Simulation summary

* Nb2Cr2C3 (C2/m): DFT (PBEsol) shear modulus 164 GPa, Young's modulus 406 GPa